When K6Si2O7 (P21/c) (+1.5% biaxial strain in the (100) plane) is calculated with r2SCAN meta-GGA, the theoretical band gap is 4.17 eV.
When Zn2SeTe (P3m1) (+1.5% shear strain between [1-100] and [0001]) is calculated with HSE06@PBE, the theoretical band gap is 1.36 eV. As measured, unstrained ZnSe0.5Te0.5 (alloy, F-43m) has a band gap of 2.12 eV.
When Au2Ag3Zn3 (P4mm) (on the lattice of Au2Ag3Cu3) is calculated with DFT (PBEsol), the theoretical band gap is 0.00 eV.
When Cd2ZnS2Se (P3m1) is calculated with HSE06@PBE, the theoretical band gap is 1.92 eV.
When spinel Y2CdS4 is calculated with HSE06 hybrid DFT, the theoretical band gap is 2.13 eV.
We ran r2SCANh on ScInSiGeO7 (P1) (+2.4% biaxial strain in the (001) plane) and found that its theoretical band gap is 4.75 eV.
When Cu2CdSnO4 (P-3m1) (-2% uniaxial strain along [1-100]) is calculated with DFT (PBEsol), the theoretical band gap is 0.00 eV.
We ran PW91 on Co2MoVP4 (P-6m2) and found that its theoretical band gap is 0.00 eV.